First-principles data

formula; space group; theory; shear modulus [GPa]; Young's modulus [GPa]; experiment
dipotassium ditungstate; P21/c; r2SCAN; 32; 82; -
delafossite silver aluminum oxide; R-3m; r2SCAN; 63; 169; -
ferrite (elemental iron); -; r2SCAN; 66; 177; shear modulus 82 GPa (α bcc), Young's modulus 207 GPa (ingot iron)
BaSrSb3; Pnna; r2SCAN+rVV10; 18; 46; -
Hf2GaN; P63/mmc; r2SCAN; 112; 276; -
Pd5Si; C2/m; PBEsol; 55; 151; -
IrPTe; Pbca; r2SCAN; 101; 250; -
NaCo2In9; P6/mmm; r2SCAN+rVV10; 33; 83; -